{"compound": "amorphous SiO2 with 4.1 OH per nm²", "system": "butyl(dimethylamino)dimethylsilane adsorbed, 1.45 nm² cell, gas at 10 Pa", "method": "transition-state theory on r2SCAN+rVV10", "remark": "not checked against measurements; one patch of a glass that a learned potential made; the slab has a lower form", "log10 of the equilibrium fractional coverage by the intact molecule, ignoring reactions (250 °C)": -4.3}
{"compound": "pristine W(110)", "system": "MoO2Cl2 adsorbed on a full inhibitor layer of bis(dimethylamino)dimethylsilane (bound by SiMe2(NMe2)2 → SiC4H12N* + C2H6N*; 1.3 per nm²), less one molecule per cell,, A = 1.48 nm², P = 10 Pa", "method": "transition-state theory on rev-vdW-DF2//r2SCAN+rVV10", "remark": "not checked against measurements; with estimated vibrations", "log10 of the equilibrium fractional coverage by the intact molecule, ignoring reactions (400 °C)": 0.0}